{"compound": "Sr2MnHfS5", "space_group": "No. 36", "method": "r2SCAN and PBEsol+U", "remark": "signs depend on the cell's orientation", "piezo coefficient d15 [pC/N]": 9.6, "piezo coefficient d24 [pC/N]": 3.9, "piezo coefficient d31 [pC/N]": -2.0, "piezo coefficient d32 [pC/N]": -3.6, "piezo coefficient d33 [pC/N]": 23.6}
{"compound": "SrMgNiH4", "space_group": "No. 198", "method": "DFT-r2SCAN", "remark": "signs depend on the cell's orientation", "piezo coefficient d14 [pC/N]": -5.3}